Relaxed structures from a DFT study of the aqueous cleavage of the Si-N bond of Si(NHSiH3)(NH2)2-NHSiH3 (a cluster model of silicon nitride) by H3PO4 with H3O⁺; 3 further explicit waters, its parts already together

They can include metastable forms and fragments. Learned potentials proposed many of the starting structures.

The reactants' complex (24 H, 4 N, 8 O, 1 P and 3 Si atoms, charge +1, singlet), relaxed in B3LYP-D4 in a continuum of water:
40
pbc="F F F"
N 1.582 0.722 0.989
Si 1.293 -0.195 -0.543
N 1.109 -1.892 0.062
N 2.614 -0.184 -1.581
Si 3.102 1.011 -2.764
N -0.132 0.418 -1.174
Si -0.777 0.396 -2.795
O -2.277 0.924 0.882
P -1.7 1.498 2.258
O -1.414 2.949 2.028
O -2.875 1.294 3.337
O -0.567 0.63 2.751
O -0.457 -1.99 2.376
O -2.496 -1.722 0.623
O -1.001 -2.942 -1.419
O 0.934 3.414 0.68
H 1.534 1.762 0.809
H 0.831 0.579 1.718
H 1.988 -2.422 0.125
H 0.457 -2.421 -0.578
H 3.28 -0.952 -1.461
H 2.046 2.048 -2.785
H 3.234 0.386 -4.101
H 4.401 1.616 -2.385
H -0.806 0.774 -0.481
H 0.175 -0.347 -3.651
H -2.105 -0.261 -2.806
H -0.932 1.777 -3.311
H 0.641 -1.955 1.004
H -2.422 -0.068 0.836
H 0.715 3.612 -0.243
H -0.33 -2.521 3.176
H -0.515 -1.037 2.66
H 2.488 0.518 1.431
H -3.356 -2.094 0.873
H -3.665 1.837 3.169
H -1.656 -2.574 -0.782
H -1.137 -3.901 -1.397
H -1.864 -1.994 1.336
H 0.059 3.308 1.135

The products' complex (24 H, 4 N, 8 O, 1 P and 3 Si atoms, charge +1, singlet), relaxed in B3LYP-D4 in a continuum of water:
40
pbc="F F F"
N 1.545 -1.355 -0.215
Si 1.802 0.305 -1.015
N 3.16 -0.569 -2.184
N 0.882 0.703 -2.398
Si -0.67 1.492 -2.395
N -1.741 -1.599 1.458
Si -2.442 -2.842 2.575
O 1.721 2.094 1.97
P 0.452 1.189 1.578
O 0.584 1.004 0.016
O -0.784 1.984 1.897
O 0.557 -0.174 2.225
O -3.123 0.841 1.105
O -0.923 -2.465 -1.164
O -1.061 4.519 0.911
O 3.006 1.173 -0.257
H 0.718 -1.831 -0.635
H 1.301 -1.211 0.785
H 3.944 -0.992 -1.672
H 3.579 0.103 -2.837
H -2.303 1.328 1.375
H -0.636 2.861 -1.829
H -1.717 0.712 -1.691
H -1.064 1.596 -3.825
H -0.932 3.609 1.276
H -2.691 -2.152 3.855
H -3.686 -3.321 1.944
H -1.431 -3.909 2.7
H 2.761 -1.316 -2.765
H -0.852 -1.17 1.824
H 3.939 1.073 -0.494
H -3.206 1.008 0.153
H 2.465 1.913 1.349
H 2.328 -2.015 -0.254
H -1.36 -1.972 -1.876
H -1.006 -3.4 -1.411
H -1.511 -1.978 0.514
H -0.463 5.077 1.43
H 1.234 0.465 -3.323
H -2.377 -0.778 1.299

An intermediate (24 H, 4 N, 8 O, 1 P and 3 Si atoms, charge +1, singlet), relaxed in B3LYP-D4 in a continuum of water:
40
pbc="F F F"
N -1.241 -0.297 -1.459
Si 0.534 -0.783 -0.773
N 2.361 -1.097 -0.098
N 1.008 -1.385 -2.319
Si 0.215 -1.637 -3.843
N -0.123 -1.712 0.52
Si -1.698 -2.228 1.034
O 2.098 2.185 1.212
P 0.674 1.97 0.597
O -0.37 1.614 1.606
O 0.432 3.32 -0.143
O 0.798 0.878 -0.516
O -1.908 3.473 -1.193
O -2.76 1.39 0.348
O 2.745 0.101 2.606
O 0.274 -0.117 3.639
H -1.828 0.205 -0.767
H -1.154 0.368 -2.235
H 3.052 -0.581 -0.652
H 2.638 -2.084 -0.134
H 1.971 -1.718 -2.365
H -0.241 -0.357 -4.447
H -0.99 -2.497 -3.702
H 1.189 -2.29 -4.746
H 0.582 -2.055 1.173
H -2.372 -1.256 1.932
H -2.576 -2.435 -0.143
H -1.541 -3.506 1.769
H 2.503 -0.789 0.878
H 1.917 -0.046 3.14
H -0.488 3.404 -0.595
H -1.909 3.205 -2.126
H -2.378 2.748 -0.71
H -1.815 -1.074 -1.802
H -3.564 1.241 0.866
H -2.012 1.462 0.989
H 2.424 1.414 1.792
H 3.486 0.128 3.23
H -0.049 0.513 2.95
H 0.118 0.328 4.485

An intermediate (24 H, 4 N, 8 O, 1 P and 3 Si atoms, charge +1, singlet), relaxed in B3LYP-D4 in a continuum of water:
40
pbc="F F F"
N -1.632 0.554 1.107
Si -0.639 0.798 -0.588
N -1.937 -0.006 -1.398
N -0.432 2.481 -0.318
Si -0.864 3.58 0.956
N 0.412 0.85 -2.251
Si 1.11 -0.697 -2.884
O 2.168 -1.828 0.995
P 1.76 -0.314 1.007
O 1.225 0.057 2.435
O 2.889 0.568 0.632
O 0.538 -0.254 0.029
O 2.781 2.276 -1.496
O -0.436 -1.681 3.369
O -1.731 -2.801 -0.734
O 0.043 -3.315 1.211
H -1.83 -0.444 1.241
H -1.115 0.833 1.947
H -2.877 0.063 -1.011
H -2.002 0.038 -2.414
H 0.068 2.97 -1.06
H -0.328 4.911 0.591
H -2.337 3.67 1.135
H -0.296 3.15 2.26
H 1.234 1.471 -2.074
H 2.363 -0.941 -2.151
H 0.132 -1.78 -2.688
H 1.376 -0.486 -4.323
H -1.776 -1.847 -0.997
H -0.616 -3.139 0.481
H -0.127 1.327 -2.986
H 2.899 1.678 -0.718
H 3.539 2.094 -2.071
H -2.542 1.026 1.143
H -0.154 -2.088 4.202
H -0.343 -2.386 2.683
H 1.384 -2.472 1.055
H -2.63 -3.023 -0.447
H 0.143 -4.277 1.269
H 0.578 -0.614 2.859

An intermediate (24 H, 4 N, 8 O, 1 P and 3 Si atoms, charge +1, singlet), relaxed in B3LYP-D4 in a continuum of water:
40
pbc="F F F"
N 0.67 1.737 -1.318
Si 0.687 -0.061 -0.56
N 0.582 -1.84 0.254
N 1.828 -0.619 -1.696
Si 2.7 0.091 -3.038
N 1.294 0.612 1.043
Si 3.095 0.555 1.34
O -3.351 0.497 -1.084
P -2.206 0.703 -0.016
O -1.864 2.165 0.043
O -2.535 0.017 1.286
O -0.964 -0.089 -0.673
O 0.088 3.04 1.748
O -2.875 -2.677 1.005
O -4.113 -1.993 -1.323
O -0.43 -0.611 2.882
H -0.098 2.265 -0.869
H 1.52 2.304 -1.226
H 0.133 -2.495 -0.396
H 0.002 -1.849 1.102
H 2.072 -1.606 -1.605
H 3.54 1.226 -2.583
H 1.765 0.604 -4.07
H 3.548 -0.981 -3.603
H 0.791 0.115 1.828
H 3.299 1.104 2.693
H 3.488 -0.862 1.24
H 3.71 1.389 0.291
H 1.479 -2.265 0.513
H -3.657 -0.462 -1.203
H 0.966 1.604 1.205
H 0.437 3.869 1.389
H -0.719 2.844 1.211
H 0.422 1.731 -2.314
H -3.472 -3.005 1.694
H -2.747 -1.716 1.205
H -3.687 -2.433 -2.075
H -3.693 -2.384 -0.514
H -1.267 -0.327 2.433
H -0.441 -0.197 3.758

An intermediate (24 H, 4 N, 8 O, 1 P and 3 Si atoms, charge +1, singlet), relaxed in B3LYP-D4 in a continuum of water:
40
pbc="F F F"
N -0.564 -2.476 2.156
Si 0.201 -1.277 0.773
N -1.306 -1.638 -0.253
N 0.096 0.083 1.868
Si 1.524 0.895 2.514
N 1.547 -2.311 0.59
Si 2.911 -2.145 -0.482
O -0.036 4.402 0.591
P -0.344 3.055 -0.224
O 0.935 2.263 -0.387
O -1.094 3.476 -1.444
O -1.316 2.199 0.724
O -0.043 -0.553 -2.958
O -3.024 0.478 -0.732
O -1.844 1.454 -3.065
O 0.791 -0.217 -0.582
H -0.68 -3.446 1.838
H 0.048 -2.516 2.979
H -1.943 -0.8 -0.391
H -1.036 -1.918 -1.206
H -0.846 1.429 1.165
H 1.892 0.286 3.817
H 1.228 2.33 2.733
H 2.638 0.73 1.561
H -0.674 0.202 -3.101
H 3.784 -3.314 -0.207
H 2.514 -2.179 -1.911
H 3.687 -0.906 -0.242
H -1.909 -2.393 0.094
H 1.601 -3.136 1.186
H 0.517 -0.38 -1.562
H 0.641 -0.467 -3.64
H 0.482 4.265 1.403
H -1.484 -2.179 2.504
H -2.612 1.169 -0.175
H -2.77 0.746 -1.643
H -1.555 2.258 -2.555
H -2.25 1.778 -3.883
H -0.572 -0.07 2.63
H 0.863 0.824 -0.482

An intermediate (24 H, 4 N, 8 O, 1 P and 3 Si atoms, charge +1, singlet), relaxed in B3LYP-D4 in a continuum of water:
40
pbc="F F F"
N -1.449 -0.099 2.408
Si -0.028 -0.685 1.216
N -1.089 -2.152 0.799
N 1.242 -1.212 -0.156
Si 2.431 0.074 -0.666
N 1.072 -0.872 2.502
Si 2.607 -1.684 2.675
O -1.305 1.205 -1.925
P -1.428 1.51 -0.455
O -0.276 0.674 0.298
O -2.745 1.196 0.197
O -1.054 3.009 -0.135
O 1.039 3.945 -1.375
O 0.402 2.492 -3.577
O -3.477 -1.364 -0.384
O -0.467 -1.334 -2.405
H -1.145 0.707 2.966
H -2.252 0.244 1.852
H -1.986 -1.885 0.298
H -0.634 -2.858 0.21
H 1.709 -2.113 0.012
H 1.855 0.73 -1.85
H 3.684 -0.633 -1
H 2.628 1.013 0.451
H 0.729 -0.551 3.409
H 3.652 -1.042 1.84
H 2.981 -1.607 4.103
H 2.508 -3.1 2.24
H -0.261 2.002 -3.025
H -1.224 -1.927 -2.285
H 0.653 -1.386 -1.011
H -0.121 2.993 -4.221
H 0.933 3.475 -2.243
H -0.219 3.366 -0.591
H -1.792 -0.798 3.076
H 1.875 3.622 -1.005
H -3.485 -1.487 -1.346
H -3.34 -0.393 -0.248
H -0.837 -0.421 -2.299
H -1.386 -2.652 1.648

The products' complex (24 H, 4 N, 8 O, 1 P and 3 Si atoms, charge +1, singlet), relaxed in B3LYP-D4 in a continuum of water:
40
pbc="F F F"
N 1.565 -1.361 -0.211
Si 1.814 0.297 -1.016
N 3.156 -0.583 -2.199
N 0.879 0.695 -2.388
Si -0.669 1.492 -2.368
N -1.736 -1.574 1.44
Si -2.447 -2.836 2.529
O 1.767 2.072 1.977
P 0.485 1.185 1.588
O 0.608 1.001 0.025
O -0.741 1.993 1.913
O 0.576 -0.181 2.231
O -3.1 0.879 1.141
O -0.898 -2.472 -1.167
O -1.067 4.491 0.849
O 3.028 1.163 -0.271
H 0.74 -1.843 -0.631
H 1.321 -1.217 0.789
H 3.946 -1.005 -1.696
H 3.568 0.087 -2.86
H -2.271 1.354 1.406
H -0.621 2.862 -1.807
H -1.712 0.72 -1.648
H -1.081 1.595 -3.794
H -0.928 3.597 1.245
H -2.697 -2.172 3.822
H -3.692 -3.296 1.884
H -1.441 -3.91 2.634
H 2.749 -1.331 -2.772
H -0.845 -1.158 1.817
H 3.958 1.056 -0.516
H -3.2 1.066 0.195
H 2.503 1.892 1.346
H 2.351 -2.018 -0.25
H -1.314 -2.003 -1.908
H -0.985 -3.415 -1.381
H -1.503 -1.94 0.491
H -0.919 5.108 1.58
H 1.219 0.455 -3.318
H -2.367 -0.746 1.296
